DFT results

thermal ALD of TiSi2 on Si-terminated C54-TiSi2(111) from Ti(N(CH3)2)2Cl2, then SiH2I2, doses: 10 Pa for 2 s then 100 Pa for 10 s, with 5 s purges
functional: a mean-field microkinetic model on optB88-vdW//rev-vdW-DF2 (worse than guessing on published processes)
remark: this model missed its lab check; growth from the precursor alone may be false; the model has no sink for the precursor's carbon, so any that stays limits growth; some by-products' volatility is assumed; saturation is unsure, as dense layers rebuild the surface; no growth of TiSi2, with solid C favoured; that may be false, as this functional puts deposition too far uphill; the precursor alone deposits more if its residues can form a compound
net GPC (Si, 300 °C): 0.024 atoms/nm²
net GPC (Ti, 300 °C): 0.012 atoms/nm²
net GPC (Si, 400 °C): 0.063 atoms/nm²
net GPC (Ti, 400 °C): 0.032 atoms/nm²